First-principles data

Crystal  Space group  Case  Method  Density of states within about 0.2 eV of the Fermi level [states/eV per atom]  Mean Fermi velocity [10⁵ m/s]
lead mercury selenide (PbHgSe2)  R-3m, No. 166  at 1 GPa  PBEsol  0.224  5.136